formula & space group & case & functional & calculated E$_{g}$ [eV] \\
\hline
monoclinic Tl$_{2}$BiO$_{5}$ & C2/c & uniaxial strain ∥ [100]: -2.25% & HSE06 & 0.00 \\